Relaxed structures from a DFT study of Cr at the Σ11 (113)[1-10] symmetric tilt grain boundary in fcc Ir

They can include metastable forms and reference structures, such as a clean host or a free molecule. Learned potentials proposed many of the starting structures, and made any amorphous part.

A periodic cell (CrIr153, net moment 1.3 μB), relaxed in r2SCAN with the first 21 atoms held:
154
Lattice="9.5158 -4.5086 0 0 9.0173 0 0 0 25.7641" pbc="T T T"
Ir 7.477 -2.276 0
Ir 0.68 2.233 0
Ir 3.399 2.233 0
Ir 6.117 2.233 0
Ir 8.836 2.233 0
Ir 2.039 6.741 0
Ir 4.758 6.741 0
Ir 2.039 0.203 1.291
Ir 4.758 0.203 1.291
Ir 7.477 0.203 1.291
Ir 0.68 4.712 1.291
Ir 3.399 4.712 1.291
Ir 6.117 4.712 1.291
Ir 8.836 4.712 1.291
Ir 2.039 0.203 24.473
Ir 4.758 0.203 24.473
Ir 7.477 0.203 24.473
Ir 0.68 4.712 24.473
Ir 3.399 4.712 24.473
Ir 6.117 4.712 24.473
Ir 8.836 4.712 24.473
Ir 6.12 -1.839 2.343
Ir 8.841 -1.839 2.345
Ir 2.043 2.67 2.342
Ir 4.759 2.67 2.342
Ir 7.477 2.669 2.345
Ir 0.682 7.178 2.343
Ir 3.401 7.178 2.342
Ir 0.68 0.621 3.557
Ir 3.398 0.622 3.561
Ir 6.115 0.621 3.557
Ir 8.834 0.621 3.558
Ir 2.038 5.128 3.56
Ir 4.757 5.129 3.56
Ir 7.476 5.129 3.558
Ir 4.757 -1.437 4.697
Ir 7.476 -1.438 4.696
Ir 0.675 3.072 4.688
Ir 3.398 3.076 4.7
Ir 6.12 3.072 4.687
Ir 8.835 3.07 4.696
Ir 2.039 7.581 4.697
Ir 8.838 -3.483 5.869
Ir 2.044 1.032 5.869
Ir 4.756 1.032 5.869
Ir 7.478 1.025 5.869
Ir 0.684 5.535 5.869
Ir 3.4 5.534 5.874
Ir 6.116 5.534 5.87
Ir 3.397 -1.036 7.014
Ir 6.118 -1.012 7.012
Ir 8.839 -1.023 7.017
Ir 2.05 3.488 7.038
Ir 4.745 3.488 7.038
Ir 7.471 3.486 7.016
Ir 0.676 8.005 7.012
Ir 7.475 -3.07 8.187
Ir 0.687 1.447 8.188
Ir 6.112 1.447 8.188
Ir 8.841 1.439 8.187
Ir 3.4 1.459 8.202
Ir 2.054 5.931 8.198
Ir 4.746 5.931 8.198
Ir 2.043 -0.617 9.323
Ir 4.756 -0.617 9.322
Ir 7.466 -0.617 9.322
Ir 0.703 3.893 9.321
Cr 3.4 3.898 9.331
Ir 6.097 3.893 9.321
Ir 8.85 3.891 9.323
Ir 6.109 -2.675 10.533
Ir 8.837 -2.667 10.534
Ir 7.472 1.841 10.534
Ir 2.046 1.858 10.53
Ir 4.748 1.858 10.53
Ir 0.686 6.343 10.533
Ir 3.397 6.337 10.527
Ir 0.68 -0.208 11.591
Ir 3.398 -0.185 11.591
Ir 6.117 -0.208 11.59
Ir 8.836 -0.202 11.583
Ir 2.048 4.306 11.566
Ir 4.75 4.308 11.567
Ir 7.477 4.306 11.583
Ir 4.758 -2.233 12.875
Ir 7.477 -2.225 12.871
Ir 0.681 2.283 12.876
Ir 3.401 2.281 12.863
Ir 6.121 2.283 12.876
Ir 8.841 2.283 12.872
Ir 2.045 6.784 12.875
Ir 0.682 -0.201 14.169
Ir 3.401 -0.207 14.169
Ir 6.12 -0.201 14.169
Ir 8.84 -0.201 14.167
Ir 2.045 4.305 14.167
Ir 4.757 4.305 14.167
Ir 7.478 4.308 14.167
Ir 6.118 -2.669 15.219
Ir 8.836 -2.669 15.217
Ir 2.039 1.84 15.217
Ir 4.759 1.84 15.216
Ir 7.478 1.84 15.217
Ir 0.681 6.348 15.219
Ir 3.399 6.348 15.217
Ir 2.041 -0.618 16.435
Ir 4.76 -0.618 16.435
Ir 7.479 -0.618 16.434
Ir 0.681 3.891 16.434
Ir 3.4 3.891 16.435
Ir 6.12 3.89 16.434
Ir 8.838 3.89 16.435
Ir 7.477 -3.07 17.572
Ir 0.68 1.439 17.572
Ir 3.399 1.439 17.572
Ir 6.117 1.439 17.572
Ir 8.836 1.439 17.572
Ir 2.039 5.948 17.573
Ir 4.758 5.948 17.573
Ir 3.399 -1.024 18.744
Ir 6.118 -1.025 18.744
Ir 8.837 -1.025 18.743
Ir 2.041 3.484 18.741
Ir 4.758 3.484 18.741
Ir 7.477 3.484 18.744
Ir 0.68 7.992 18.744
Ir 8.838 -3.483 19.895
Ir 2.041 1.026 19.895
Ir 4.76 1.026 19.895
Ir 7.478 1.026 19.895
Ir 0.681 5.534 19.896
Ir 3.4 5.534 19.895
Ir 6.119 5.534 19.895
Ir 4.76 -1.438 21.066
Ir 7.479 -1.437 21.067
Ir 0.682 3.071 21.067
Ir 3.401 3.071 21.067
Ir 6.12 3.071 21.067
Ir 8.838 3.071 21.067
Ir 2.041 7.579 21.066
Ir 0.68 0.619 22.205
Ir 3.399 0.619 22.205
Ir 6.118 0.619 22.205
Ir 8.837 0.619 22.205
Ir 2.04 5.128 22.205
Ir 4.759 5.128 22.205
Ir 7.478 5.128 22.205
Ir 6.119 -1.838 23.42
Ir 8.838 -1.839 23.421
Ir 2.041 2.67 23.42
Ir 4.76 2.67 23.42
Ir 7.479 2.67 23.421
Ir 0.682 7.179 23.419
Ir 3.401 7.179 23.42

A periodic cell (CrIr153, net moment 1.1 μB), relaxed in r2SCAN with the first 21 atoms held:
154
Lattice="9.5158 -4.5086 0 0 9.0173 0 0 0 25.7641" pbc="T T T"
Ir 7.477 -2.276 0
Ir 0.68 2.233 0
Ir 3.399 2.233 0
Ir 6.117 2.233 0
Ir 8.836 2.233 0
Ir 2.039 6.741 0
Ir 4.758 6.741 0
Ir 2.039 0.203 1.291
Ir 4.758 0.203 1.291
Ir 7.477 0.203 1.291
Ir 0.68 4.712 1.291
Ir 3.399 4.712 1.291
Ir 6.117 4.712 1.291
Ir 8.836 4.712 1.291
Ir 2.039 0.203 24.473
Ir 4.758 0.203 24.473
Ir 7.477 0.203 24.473
Ir 0.68 4.712 24.473
Ir 3.399 4.712 24.473
Ir 6.117 4.712 24.473
Ir 8.836 4.712 24.473
Ir 6.119 -1.839 2.343
Ir 8.839 -1.839 2.343
Ir 2.042 2.669 2.343
Ir 4.761 2.67 2.343
Ir 7.48 2.669 2.343
Ir 0.683 7.178 2.342
Ir 3.401 7.178 2.343
Ir 0.679 0.621 3.557
Ir 3.397 0.621 3.557
Ir 6.114 0.621 3.559
Ir 8.835 0.619 3.558
Ir 2.038 5.128 3.559
Ir 4.757 5.128 3.558
Ir 7.478 5.129 3.559
Ir 4.756 -1.437 4.694
Ir 7.475 -1.436 4.695
Ir 0.679 3.072 4.698
Ir 3.398 3.072 4.698
Ir 6.118 3.072 4.695
Ir 8.837 3.071 4.694
Ir 2.039 7.582 4.699
Ir 8.832 -3.484 5.858
Ir 2.041 1.029 5.871
Ir 4.764 1.025 5.859
Ir 7.479 1.025 5.867
Ir 0.681 5.535 5.868
Ir 3.401 5.534 5.868
Ir 6.119 5.534 5.867
Ir 3.396 -1.019 7.017
Ir 6.116 -1.025 7.024
Ir 8.835 -1.025 7.02
Ir 2.038 3.486 7.025
Ir 4.757 3.483 7.02
Ir 7.476 3.483 7.024
Ir 0.68 7.998 7.017
Ir 7.482 -3.068 8.191
Ir 0.691 1.443 8.203
Ir 3.39 1.443 8.202
Ir 6.115 1.441 8.191
Ir 8.838 1.447 8.186
Ir 2.041 5.942 8.187
Ir 4.759 5.956 8.187
Ir 2.041 -0.603 9.332
Ir 4.749 -0.609 9.329
Ir 7.48 -0.615 9.328
Ir 0.691 3.874 9.331
Ir 3.391 3.873 9.331
Ir 6.118 3.894 9.327
Ir 8.849 3.899 9.33
Ir 6.101 -2.665 10.542
Ir 8.858 -2.664 10.537
Cr 2.038 1.84 10.543
Ir 4.734 1.844 10.537
Ir 7.49 1.844 10.541
Ir 0.684 6.353 10.544
Ir 3.39 6.352 10.545
Ir 0.696 -0.17 11.578
Ir 3.382 -0.171 11.578
Ir 6.112 -0.198 11.588
Ir 8.846 -0.206 11.586
Ir 2.04 4.274 11.576
Ir 4.75 4.302 11.586
Ir 7.482 4.311 11.588
Ir 4.765 -2.242 12.886
Ir 7.484 -2.229 12.878
Ir 0.694 2.282 12.865
Ir 3.39 2.283 12.865
Ir 6.116 2.279 12.878
Ir 8.836 2.266 12.886
Ir 2.042 6.801 12.884
Ir 0.681 -0.2 14.161
Ir 3.403 -0.2 14.161
Ir 6.119 -0.2 14.167
Ir 8.837 -0.2 14.167
Ir 2.042 4.303 14.165
Ir 4.763 4.309 14.167
Ir 7.48 4.309 14.166
Ir 6.118 -2.668 15.223
Ir 8.834 -2.669 15.225
Ir 2.04 1.842 15.215
Ir 4.761 1.839 15.224
Ir 7.477 1.841 15.223
Ir 0.681 6.351 15.216
Ir 3.398 6.351 15.215
Ir 2.041 -0.617 16.435
Ir 4.758 -0.618 16.434
Ir 7.478 -0.618 16.435
Ir 0.682 3.891 16.435
Ir 3.4 3.89 16.435
Ir 6.12 3.89 16.435
Ir 8.84 3.89 16.434
Ir 7.478 -3.07 17.572
Ir 0.681 1.438 17.573
Ir 3.398 1.438 17.572
Ir 6.117 1.439 17.572
Ir 8.837 1.438 17.573
Ir 2.04 5.947 17.573
Ir 4.758 5.947 17.573
Ir 3.399 -1.024 18.744
Ir 6.118 -1.024 18.744
Ir 8.838 -1.024 18.744
Ir 2.04 3.485 18.743
Ir 4.758 3.484 18.744
Ir 7.478 3.484 18.744
Ir 0.681 7.993 18.743
Ir 8.838 -3.483 19.897
Ir 2.041 1.026 19.896
Ir 4.759 1.026 19.897
Ir 7.478 1.026 19.895
Ir 0.682 5.534 19.896
Ir 3.401 5.534 19.896
Ir 6.12 5.535 19.894
Ir 4.761 -1.438 21.067
Ir 7.479 -1.438 21.067
Ir 0.682 3.071 21.067
Ir 3.401 3.071 21.067
Ir 6.12 3.071 21.067
Ir 8.839 3.071 21.066
Ir 2.042 7.579 21.066
Ir 0.68 0.619 22.205
Ir 3.4 0.619 22.206
Ir 6.118 0.619 22.204
Ir 8.837 0.619 22.206
Ir 2.04 5.128 22.206
Ir 4.759 5.128 22.205
Ir 7.478 5.128 22.204
Ir 6.119 -1.838 23.421
Ir 8.838 -1.838 23.42
Ir 2.041 2.67 23.421
Ir 4.76 2.67 23.42
Ir 7.479 2.67 23.421
Ir 0.682 7.179 23.421
Ir 3.4 7.179 23.42

A periodic cell (CrIr153, net moment 1.4 μB), relaxed in r2SCAN with the first 21 atoms held:
154
Lattice="9.5158 -4.5086 0 0 9.0173 0 0 0 25.7641" pbc="T T T"
Ir 7.477 -2.276 0
Ir 0.68 2.233 0
Ir 3.399 2.233 0
Ir 6.117 2.233 0
Ir 8.836 2.233 0
Ir 2.039 6.741 0
Ir 4.758 6.741 0
Ir 2.039 0.203 1.291
Ir 4.758 0.203 1.291
Ir 7.477 0.203 1.291
Ir 0.68 4.712 1.291
Ir 3.399 4.712 1.291
Ir 6.117 4.712 1.291
Ir 8.836 4.712 1.291
Ir 2.039 0.203 24.473
Ir 4.758 0.203 24.473
Ir 7.477 0.203 24.473
Ir 0.68 4.712 24.473
Ir 3.399 4.712 24.473
Ir 6.117 4.712 24.473
Ir 8.836 4.712 24.473
Ir 6.121 -1.838 2.347
Ir 8.839 -1.84 2.342
Ir 2.042 2.669 2.342
Ir 4.76 2.669 2.342
Ir 7.478 2.67 2.347
Ir 0.682 7.178 2.343
Ir 3.402 7.178 2.344
Ir 0.679 0.619 3.558
Ir 3.397 0.619 3.558
Ir 6.116 0.619 3.559
Ir 8.836 0.619 3.558
Ir 2.038 5.127 3.559
Ir 4.756 5.128 3.558
Ir 7.476 5.127 3.558
Ir 4.757 -1.438 4.697
Ir 7.479 -1.438 4.699
Ir 0.681 3.071 4.696
Ir 3.396 3.072 4.695
Ir 6.113 3.071 4.699
Ir 8.836 3.07 4.697
Ir 2.039 7.579 4.697
Ir 8.84 -3.484 5.865
Ir 2.041 1.026 5.87
Ir 4.758 1.024 5.865
Ir 7.479 1.025 5.868
Ir 0.682 5.532 5.87
Ir 3.4 5.533 5.87
Ir 6.119 5.534 5.868
Ir 3.398 -1.027 7.02
Ir 6.117 -1.027 7.021
Ir 8.829 -1.027 7.01
Ir 2.038 3.486 7.026
Ir 4.764 3.481 7.01
Ir 7.475 3.481 7.02
Ir 0.678 7.99 7.02
Ir 7.48 -3.074 8.192
Ir 0.685 1.441 8.191
Ir 3.397 1.441 8.192
Ir 6.118 1.435 8.192
Ir 8.841 1.436 8.194
Ir 2.041 5.945 8.2
Ir 4.757 5.944 8.194
Ir 2.041 -0.634 9.328
Ir 4.758 -0.61 9.322
Ir 7.484 -0.616 9.328
Ir 0.699 3.893 9.341
Ir 3.384 3.893 9.341
Ir 6.114 3.892 9.328
Ir 8.839 3.899 9.322
Ir 6.113 -2.669 10.542
Ir 8.844 -2.662 10.539
Ir 4.747 1.847 10.539
Ir 7.479 1.839 10.542
Ir 2.038 1.865 10.556
Ir 0.691 6.329 10.559
Ir 3.384 6.329 10.558
Ir 0.684 -0.2 11.59
Ir 3.395 -0.202 11.591
Ir 6.106 -0.201 11.588
Ir 8.849 -0.211 11.586
Cr 2.039 4.292 11.607
Ir 4.746 4.298 11.586
Ir 7.489 4.307 11.589
Ir 4.757 -2.237 12.875
Ir 7.479 -2.228 12.878
Ir 0.677 2.296 12.867
Ir 3.407 2.296 12.867
Ir 6.121 2.281 12.878
Ir 8.843 2.271 12.875
Ir 2.042 6.784 12.882
Ir 2.041 4.332 14.131
Ir 0.683 -0.201 14.173
Ir 3.401 -0.2 14.173
Ir 6.116 -0.201 14.169
Ir 8.845 -0.198 14.165
Ir 4.754 4.31 14.165
Ir 7.483 4.307 14.169
Ir 6.118 -2.667 15.22
Ir 8.84 -2.665 15.22
Ir 4.755 1.844 15.22
Ir 7.477 1.841 15.22
Ir 2.04 1.851 15.203
Ir 0.683 6.349 15.219
Ir 3.396 6.349 15.22
Ir 2.041 -0.615 16.437
Ir 4.76 -0.615 16.437
Ir 7.478 -0.615 16.431
Ir 0.681 3.89 16.438
Ir 3.401 3.89 16.438
Ir 6.119 3.894 16.432
Ir 8.838 3.894 16.437
Ir 7.477 -3.067 17.573
Ir 0.681 1.44 17.571
Ir 3.397 1.44 17.571
Ir 6.118 1.441 17.574
Ir 8.837 1.441 17.572
Ir 2.039 5.948 17.573
Ir 4.758 5.95 17.572
Ir 3.4 -1.023 18.745
Ir 6.119 -1.023 18.744
Ir 8.838 -1.022 18.74
Ir 2.04 3.486 18.743
Ir 4.758 3.486 18.74
Ir 7.477 3.486 18.744
Ir 0.68 7.994 18.745
Ir 8.839 -3.482 19.896
Ir 2.041 1.027 19.896
Ir 4.759 1.027 19.896
Ir 7.478 1.027 19.896
Ir 0.682 5.535 19.896
Ir 3.4 5.535 19.896
Ir 6.12 5.535 19.895
Ir 4.761 -1.437 21.067
Ir 7.481 -1.436 21.065
Ir 0.683 3.072 21.067
Ir 3.401 3.072 21.067
Ir 6.118 3.072 21.064
Ir 8.838 3.072 21.067
Ir 2.041 7.58 21.068
Ir 0.681 0.62 22.205
Ir 3.4 0.62 22.205
Ir 6.118 0.62 22.204
Ir 8.837 0.62 22.205
Ir 2.04 5.129 22.205
Ir 4.759 5.129 22.205
Ir 7.478 5.128 22.204
Ir 6.12 -1.838 23.422
Ir 8.838 -1.838 23.42
Ir 2.041 2.671 23.42
Ir 4.76 2.67 23.42
Ir 7.479 2.67 23.422
Ir 0.681 7.179 23.42
Ir 3.4 7.179 23.42

A periodic cell (CrIr153, net moment 1.5 μB), relaxed in r2SCAN with the first 21 atoms held:
154
Lattice="9.5158 -4.5086 0 0 9.0173 0 0 0 25.7641" pbc="T T T"
Ir 7.477 -2.276 0
Ir 0.68 2.233 0
Ir 3.399 2.233 0
Ir 6.117 2.233 0
Ir 8.836 2.233 0
Ir 2.039 6.741 0
Ir 4.758 6.741 0
Ir 2.039 0.203 1.291
Ir 4.758 0.203 1.291
Ir 7.477 0.203 1.291
Ir 0.68 4.712 1.291
Ir 3.399 4.712 1.291
Ir 6.117 4.712 1.291
Ir 8.836 4.712 1.291
Ir 2.039 0.203 24.473
Ir 4.758 0.203 24.473
Ir 7.477 0.203 24.473
Ir 0.68 4.712 24.473
Ir 3.399 4.712 24.473
Ir 6.117 4.712 24.473
Ir 8.836 4.712 24.473
Ir 6.12 -1.839 2.343
Ir 8.839 -1.838 2.344
Ir 2.042 2.67 2.343
Ir 4.761 2.671 2.343
Ir 7.479 2.67 2.344
Ir 0.682 7.178 2.343
Ir 3.401 7.178 2.343
Ir 0.679 0.621 3.558
Ir 3.397 0.62 3.557
Ir 6.116 0.621 3.557
Ir 8.833 0.621 3.559
Ir 2.038 5.129 3.559
Ir 4.757 5.129 3.558
Ir 7.478 5.13 3.559
Ir 4.757 -1.436 4.696
Ir 7.476 -1.436 4.696
Ir 0.679 3.073 4.695
Ir 3.398 3.072 4.697
Ir 6.116 3.073 4.696
Ir 8.835 3.072 4.696
Ir 2.039 7.581 4.696
Ir 8.839 -3.482 5.868
Ir 2.041 1.027 5.866
Ir 4.758 1.027 5.865
Ir 7.477 1.027 5.868
Ir 0.681 5.535 5.866
Ir 3.4 5.534 5.867
Ir 6.119 5.535 5.866
Ir 3.397 -1.022 7.02
Ir 6.115 -1.023 7.016
Ir 8.834 -1.023 7.02
Ir 2.037 3.485 7.02
Ir 4.758 3.485 7.02
Ir 7.477 3.486 7.019
Ir 0.68 7.995 7.015
Ir 7.478 -3.071 8.189
Ir 0.675 1.44 8.18
Ir 3.4 1.442 8.191
Ir 6.124 1.439 8.179
Ir 8.837 1.438 8.189
Ir 2.04 5.948 8.189
Ir 4.76 5.948 8.19
Ir 2.044 -0.613 9.328
Ir 4.756 -0.613 9.328
Ir 7.475 -0.619 9.332
Ir 0.684 3.892 9.33
Ir 3.4 3.884 9.333
Ir 6.115 3.892 9.33
Ir 8.841 3.89 9.331
Ir 6.121 -2.655 10.535
Ir 8.84 -2.662 10.541
Ir 7.469 1.846 10.541
Ir 3.397 6.337 10.534
Ir 0.673 6.361 10.535
Ir 2.046 1.847 10.563
Ir 4.747 1.848 10.564
Ir 0.688 -0.189 11.593
Ir 3.398 -0.194 11.599
Ir 6.108 -0.189 11.593
Ir 8.839 -0.198 11.593
Ir 2.053 4.307 11.598
Ir 4.743 4.306 11.598
Ir 7.473 4.31 11.593
Ir 4.764 -2.234 12.88
Ir 7.467 -2.23 12.881
Cr 3.402 2.228 12.881
Ir 0.686 2.292 12.88
Ir 6.117 2.293 12.881
Ir 8.851 2.279 12.88
Ir 2.039 6.784 12.88
Ir 0.692 -0.193 14.171
Ir 3.402 -0.197 14.165
Ir 6.112 -0.192 14.171
Ir 8.843 -0.202 14.171
Ir 2.058 4.302 14.165
Ir 4.746 4.304 14.165
Ir 7.477 4.308 14.17
Ir 6.123 -2.658 15.227
Ir 8.842 -2.665 15.221
Ir 2.049 1.845 15.199
Ir 4.751 1.845 15.2
Ir 7.472 1.844 15.221
Ir 3.399 6.334 15.228
Ir 0.675 6.359 15.227
Ir 2.045 -0.614 16.436
Ir 4.757 -0.614 16.435
Ir 7.475 -0.619 16.432
Ir 0.685 3.891 16.433
Ir 3.401 3.883 16.431
Ir 6.116 3.891 16.433
Ir 8.842 3.889 16.432
Ir 7.478 -3.072 17.574
Ir 0.675 1.439 17.583
Ir 3.399 1.441 17.572
Ir 6.123 1.439 17.584
Ir 8.836 1.436 17.574
Ir 2.039 5.947 17.574
Ir 4.759 5.947 17.573
Ir 3.4 -1.023 18.743
Ir 6.117 -1.025 18.748
Ir 8.836 -1.024 18.744
Ir 2.04 3.484 18.744
Ir 4.76 3.484 18.744
Ir 7.479 3.485 18.744
Ir 0.682 7.993 18.748
Ir 8.84 -3.483 19.895
Ir 2.042 1.025 19.898
Ir 4.759 1.026 19.898
Ir 7.477 1.026 19.895
Ir 0.682 5.534 19.897
Ir 3.401 5.533 19.896
Ir 6.119 5.534 19.896
Ir 4.76 -1.438 21.068
Ir 7.479 -1.438 21.068
Ir 0.683 3.071 21.068
Ir 3.401 3.07 21.067
Ir 6.12 3.071 21.067
Ir 8.839 3.071 21.068
Ir 2.042 7.579 21.068
Ir 0.681 0.619 22.206
Ir 3.4 0.619 22.207
Ir 6.118 0.619 22.206
Ir 8.835 0.619 22.204
Ir 2.04 5.127 22.205
Ir 4.759 5.128 22.205
Ir 7.48 5.128 22.205
Ir 6.12 -1.839 23.421
Ir 8.839 -1.838 23.42
Ir 2.041 2.67 23.421
Ir 4.761 2.67 23.421
Ir 7.479 2.671 23.42
Ir 0.681 7.178 23.421
Ir 3.401 7.179 23.42

A slab (CrIr153, net moment 2 μB), relaxed in r2SCAN with the first 21 atoms held:
154
Lattice="9.5158 -4.5086 0 0 9.0173 0 0 0 37.1" pbc="T T F"
Ir 2.036 0.199 17.839
Ir 4.755 0.199 17.839
Ir 7.474 0.199 17.839
Ir 0.677 4.708 17.839
Ir 3.396 4.707 17.839
Ir 6.114 4.707 17.839
Ir 8.833 4.707 17.839
Ir 7.474 -2.278 19.133
Ir 0.677 2.231 19.133
Ir 3.396 2.231 19.133
Ir 6.114 2.231 19.133
Ir 8.833 2.231 19.133
Ir 2.036 6.739 19.133
Ir 4.755 6.739 19.133
Ir 2.036 0.206 20.416
Ir 4.755 0.206 20.416
Ir 7.474 0.206 20.416
Ir 0.677 4.715 20.416
Ir 3.396 4.715 20.416
Ir 6.114 4.715 20.416
Ir 8.833 4.715 20.416
Ir 4.755 -2.201 6.492
Ir 7.474 -2.201 6.492
Ir 0.677 2.308 6.492
Ir 3.395 2.308 6.492
Ir 6.114 2.308 6.492
Ir 8.833 2.308 6.492
Ir 2.036 6.816 6.492
Ir 0.674 -0.179 7.388
Ir 3.393 -0.179 7.389
Ir 6.112 -0.179 7.388
Ir 8.83 -0.179 7.389
Ir 2.034 4.33 7.388
Ir 4.752 4.33 7.388
Ir 7.471 4.33 7.388
Ir 6.114 -2.695 8.665
Ir 8.833 -2.695 8.665
Ir 2.036 1.813 8.665
Ir 4.754 1.813 8.665
Ir 7.473 1.813 8.665
Ir 0.676 6.322 8.665
Ir 3.395 6.322 8.665
Ir 2.037 -0.616 9.792
Ir 4.756 -0.616 9.792
Ir 7.475 -0.616 9.792
Ir 0.678 3.893 9.792
Ir 3.397 3.893 9.792
Ir 6.115 3.893 9.792
Ir 8.834 3.893 9.792
Ir 7.473 -3.075 10.942
Ir 0.675 1.433 10.942
Ir 3.394 1.433 10.942
Ir 6.113 1.433 10.942
Ir 8.832 1.433 10.942
Ir 2.035 5.942 10.942
Ir 4.754 5.942 10.942
Ir 3.395 -1.026 12.098
Ir 6.113 -1.026 12.097
Ir 8.832 -1.026 12.098
Ir 2.035 3.482 12.098
Ir 4.754 3.482 12.098
Ir 7.473 3.482 12.098
Ir 0.676 7.991 12.097
Ir 8.833 -3.484 13.275
Ir 2.036 1.025 13.275
Ir 4.755 1.025 13.275
Ir 7.474 1.025 13.275
Ir 0.677 5.534 13.275
Ir 3.396 5.533 13.275
Ir 6.114 5.533 13.275
Ir 4.754 -1.438 14.424
Ir 7.473 -1.438 14.425
Ir 0.676 3.071 14.425
Ir 3.395 3.071 14.425
Ir 6.114 3.071 14.425
Ir 8.832 3.071 14.425
Ir 2.035 7.58 14.424
Ir 0.675 0.617 15.578
Ir 3.394 0.617 15.578
Ir 6.114 0.617 15.578
Ir 8.832 0.618 15.578
Ir 2.035 5.126 15.578
Ir 4.754 5.126 15.578
Ir 7.473 5.127 15.578
Ir 6.115 -1.841 16.786
Ir 8.834 -1.842 16.788
Ir 2.037 2.667 16.787
Ir 4.756 2.667 16.787
Ir 7.475 2.667 16.787
Ir 0.678 7.176 16.786
Ir 3.397 7.176 16.787
Ir 6.115 -1.837 21.467
Ir 8.836 -1.837 21.471
Ir 2.038 2.672 21.467
Ir 4.753 2.672 21.467
Ir 7.471 2.672 21.47
Ir 0.676 7.18 21.467
Ir 3.396 7.181 21.467
Ir 0.679 0.623 22.69
Ir 3.395 0.625 22.694
Ir 6.112 0.623 22.689
Ir 8.832 0.624 22.691
Ir 2.035 5.131 22.69
Ir 4.756 5.131 22.69
Ir 7.475 5.132 22.69
Ir 4.754 -1.433 23.812
Ir 7.473 -1.434 23.813
Ir 0.673 3.076 23.806
Ir 3.396 3.08 23.819
Ir 6.119 3.076 23.807
Ir 8.834 3.075 23.813
Ir 2.037 7.583 23.811
Ir 8.834 -3.479 25.005
Ir 2.042 1.033 25.009
Ir 4.748 1.033 25.009
Ir 7.472 1.03 25.005
Ir 0.68 5.537 25.006
Ir 3.395 5.535 25.008
Ir 6.111 5.536 25.006
Ir 3.394 -1.036 26.143
Ir 6.116 -1.011 26.14
Ir 8.833 -1.02 26.146
Ir 7.471 3.489 26.147
Ir 0.672 8.007 26.14
Ir 2.047 3.49 26.167
Ir 4.742 3.49 26.168
Ir 7.473 -3.068 27.307
Ir 0.686 1.448 27.311
Ir 6.105 1.448 27.311
Ir 8.835 1.441 27.307
Ir 3.396 1.47 27.339
Ir 2.049 5.933 27.317
Ir 4.742 5.932 27.318
Ir 2.037 -0.642 28.414
Ir 4.755 -0.643 28.413
Ir 7.459 -0.644 28.419
Ir 0.689 3.872 28.417
Cr 3.396 3.898 28.427
Ir 6.102 3.872 28.417
Ir 8.848 3.865 28.419
Ir 6.105 -2.646 29.698
Ir 8.833 -2.632 29.715
Ir 2.034 1.89 29.716
Ir 4.754 1.891 29.718
Ir 7.471 1.876 29.713
Ir 0.682 6.371 29.701
Ir 3.395 6.383 29.697
Ir 8.827 -0.155 30.584
Ir 0.69 -0.145 30.591
Ir 3.396 -0.136 30.589
Ir 6.102 -0.144 30.591
Ir 2.069 4.338 30.557
Ir 4.724 4.338 30.558
Ir 7.48 4.354 30.584
